First-principles data

Compound  Space group  System  Theory  Result
triclinic Ba2Al3  P-1  Zn substituting for Al (site 1 of 2), 1 out of 18  r²SCAN  DOS near E_F (about ±0.4 eV) 0.558 states/eV per atom
CrBO4  I-4  neutral Cr vacancy, 30-atom cell  GGA-PBEsol  mean outward NN displacement Δr around the defect -0.040 angstrom; max. displacement of host atoms 1.128 angstrom
edgarite (Nb3FeS6)  -  Zn substituting for Fe, 1 out of 4  PET-OMat-S (machine-learned potential)  substitution energy E_sub -0.40 eV
monoclinic TcPtO4  P2_1/c  -  r²SCAN  mean atomic volume 10.9 Å3/atom